Simulation summary

Compound	Space group	Method	Calculated band-gap energy [eV]
Hf2Sn3S4Se6	P3m1	rev-vdW-DF2	0.4